Calculated properties

Q: What does HISS give for B_Si near the interface of HfO₂/SiO₂ on Si₀.₇₅Ge₀.₂₅(001) strained to Si (Si₀.₇₅Ge₀.₂₅ side, 7.3 Å from interface 1, i.e. the upper (001) face of Si₀.₇₅Ge₀.₂₅ meeting SiO₂) (remark: one site in one model; shallow levels aren't counted)?
A: The defect charge q stable over the whole Si₀.₇₅Ge₀.₂₅ bandgap is -1 e.

Q: What does HISS give for an O vacancy near the interface of nitrided SiO2 on Si0.75Ge0.25(110) strained to Si (site in the amorphous SiO₂ film, 3.4 Å off interface 1, CN = 2 (Si)) (remark: one site in one model; shallow levels aren't counted)?
A: The defect charge q stable over the whole Si₀.₇₅Ge₀.₂₅ bandgap is 0.00 e.